formula; symmetry; method; result
CsAgZrS3; P21/m, No. 11; r2SCAN+rVV10; "conduction-band density-of-states effective mass 1.3 m_e; effective density of states in the conduction band at 300 K 3.7e+19 cm⁻³; splitting between the lowest and second-lowest conduction bands 0.16 eV; hole mass 1.1 m_e; mh* (DOS) 2.0 m_e; Nv at 300 K 7e+19 cm⁻³"
LiCa2MnH6; Fm-3m, No. 225; r2SCAN meta-GGA; "conduction-band density-of-states effective mass 5.5 m_e; effective density of states in the conduction band at 300 K 3.2e+20 cm⁻³; splitting between the lowest and second-lowest conduction bands 0.71 eV; hole mass 8.3 m_e; mh* (DOS) 28 m_e; Nv at 300 K 3.7e+21 cm⁻³"
RbK3ZnSb2; P63/mmc, No. 194; r2SCAN+rVV10; "conduction-band density-of-states effective mass 0.23 m_e; effective density of states in the conduction band at 300 K 2.8e+18 cm⁻³; splitting between the lowest and second-lowest conduction bands 0.56 eV; hole mass 2.2 m_e; mh* (DOS) 10 m_e; Nv at 300 K 8.1e+20 cm⁻³"
KLi6BiO6; R-3m, No. 166; r2SCAN meta-GGA; "conduction-band density-of-states effective mass 0.55 m_e; effective density of states in the conduction band at 300 K 1e+19 cm⁻³; splitting between the lowest and second-lowest conduction bands 4.39 eV; hole mass 1.7 m_e; mh* (DOS) 5.1 m_e; Nv at 300 K 2.9e+20 cm⁻³"
Ca3Mg2Fe(CO3)6; P-1; r2SCAN+U; "conduction-band density-of-states effective mass 7.9 m_e; effective density of states in the conduction band at 300 K 5.5e+20 cm⁻³; energy separation to the next conduction band of the same spin 0.08 eV; mh* (DOS) 21 m_e; Nv at 300 K 2.5e+21 cm⁻³; valence-band separation Ev1 − Ev2 within the VBM spin channel 1.19 eV"
Cs2LiCu3F12; R-3m, No. 166; r2SCAN meta-GGA; "conduction-band density-of-states effective mass 13 m_e; effective density of states in the conduction band at 300 K 1.2e+21 cm⁻³; energy separation to the next conduction band of the same spin 0.06 eV; hole mass 16 m_e; mh* (DOS) 11 m_e; Nv at 300 K 8.6e+20 cm⁻³"
Li2(OH)I; Pnma, No. 62; r2SCAN meta-GGA; "conduction-band density-of-states effective mass 0.42 m_e; effective density of states in the conduction band at 300 K 6.8e+18 cm⁻³; splitting between the lowest and second-lowest conduction bands 0.58 eV; hole mass 3.0 m_e; mh* (DOS) 8.8 m_e; Nv at 300 K 6.5e+20 cm⁻³"
KNaNbBr6; P-31c, No. 163; r2SCAN+rVV10; "conduction-band density-of-states effective mass 2.0 m_e; effective density of states in the conduction band at 300 K 6.8e+19 cm⁻³; energy separation to the next conduction band of the same spin 0.00 eV; separation between Ec↑ and Ec↓ 0.48 eV; hole mass 4.2 m_e; mh* (DOS) 2.2 m_e"
Cs2BaSrBr6; P21/c; r2SCAN+rVV10; "conduction-band density-of-states effective mass 0.37 m_e; effective density of states in the conduction band at 300 K 5.6e+18 cm⁻³; splitting between the lowest and second-lowest conduction bands 0.46 eV; hole mass 13 m_e; mh* (DOS) 13 m_e; Nv at 300 K 1.2e+21 cm⁻³"
Li3Sc3HfS8; R-3m, No. 166; r2SCAN meta-GGA; "conduction-band density-of-states effective mass 0.76 m_e; effective density of states in the conduction band at 300 K 1.7e+19 cm⁻³; splitting between the lowest and second-lowest conduction bands 0.06 eV; hole mass 0.77 m_e; mh* (DOS) 2.1 m_e; Nv at 300 K 7.5e+19 cm⁻³"
Sr5Al2F16; Ccce, No. 68; r2SCAN meta-GGA; "conduction-band density-of-states effective mass 0.58 m_e; effective density of states in the conduction band at 300 K 1.1e+19 cm⁻³; splitting between the lowest and second-lowest conduction bands 0.52 eV; hole mass 15 m_e; mh* (DOS) 12 m_e; Nv at 300 K 1e+21 cm⁻³"
CaBePH; P3m1, No. 156; r2SCAN meta-GGA; "conduction-band density-of-states effective mass 1.5 m_e; effective density of states in the conduction band at 300 K 4.6e+19 cm⁻³; splitting between the lowest and second-lowest conduction bands 1.78 eV; hole mass 0.47 m_e; mh* (DOS) 0.46 m_e; Nv at 300 K 7.9e+18 cm⁻³"